formula; symmetry; theory; density of states within about 0.4 eV of the Fermi level [states/eV per atom]
TaTiN; Cmmm, no. 65; WC; 0.560